Compound	Case	Functional	Mean r(La–N) [Å]	Mean bridged La-La distance [Å]	Shortest C···H contact between neighbouring molecules [Å]	Shortest H···H contact between neighboring molecules [Å]	Shortest Si···H contact between neighbouring molecules [Å]
solid La2(C4H14NSi2)6 (C4H14NSi2 has SMILES C[SiH](C)[N-][SiH](C)C)	molecular crystal, space group P-1, 2 formula units per primitive cell	rev-vdW-DF2	2.508	3.914	2.73	2.16	3.21